amorphous zinc tin silicon oxide (Sn/(Zn+Sn+Si) = 0.3, Si/(Zn+Sn+Si) = 0.29); r²SCAN (remark: a learned potential made the glass); DC dielectric constant 11.3
amorphous titanium tungsten niobium oxide (W/(Ti+W+Nb) = 0.22, Nb/(Ti+W+Nb) = 0.12); r²SCAN (remark: a learned potential made the glass); DC dielectric constant 23.6
amorphous aluminum phosphorus silicon oxide (P/(Al+P+Si) = 0.27, Si/(Al+P+Si) = 0.09); r²SCAN (remark: a learned potential made the glass); DC dielectric constant 5.55
a-Se-Ge-As (34 at.% Ge and 26 at.% As, balance Se); r²SCAN (remark: a learned potential made the glass); DC dielectric constant 15.8